First-principles data

[MACE-MPA-0 (machine-learned potential)] RuNi₃Si₈ (Pm3̄m), (001) in-plane biaxial strain of +2.4%, no out-of-plane cell relaxation: strain energy Es = 15.66 meV atom⁻¹, average in-plane stress (tensile positive) = 7.150 GPa
[DFT-PBEsol] ordered Cd₀.₂₅Zn₀.₇₅S₀.₇₅Se₀.₂₅ (Pmm2): static dielectric constant = 9.7
[BLYP] SrYPt₂ (Amm2): computed energy band gap = 0.00 eV
[DFT-PBEsol] KIrS2 (R3m), +3% uniaxial strain along [0001]: minimum optical phonon frequency ω_min at the Γ point (imaginary modes negative) = 95.75 cm-1
[SG4] B19 TiPt (Pmma) (remark: without LO-TO splitting): highest optical phonon frequency at Γ = 262 cm-1
[DFT-PBEsol] ordered Ga₀.₇₅Al₀.₂₅As₀.₇₅Sb₀.₂₅ (R3m): Voigt–Reuss–Hill shear modulus = 37.50 GPa, modulus of elasticity (Hill average) = 94.12 GPa, C11 = 119.9 GPa, C12 = 39.40 GPa, C13 = 31.85 GPa, C33 = 130.3 GPa
[DFT-HSE06] CrSbF₆ (R3̄): minimum optical phonon frequency ω_min at the Γ point (imaginary modes negative) = 58.11 cm-1
[DFT (LDA)] ordered Mg₀.₇₅Zn₀.₂₅O (Pm3̄m), under an applied pressure of 15 GPa: cell volume per atom = 8.6 A^3/atom